DFT results

* amorphous SiO2 with 4.1 OH per nm², band of the skeletal bend at C bonded to three C and Ru (mixed with the antisymmetric Ru-C stretch of CH bonded to two C and Ru; one mode per cell) at the reacting site before the step O-H* + O-Ru(EtCp)* → (O)2Ru* + EtCpH (earlier: Ru(EtCp)(dmpd) binds at O-H and loses dmpd as Hdmpd; dmpd = 2,4-dimethylpentadienyl), 1.5 nm² cell: PBEsol (remark: such values missed their lab check in r2SCAN+rVV10; one small patch, and a learned potential made the glass) harmonic wavenumber 587 cm-1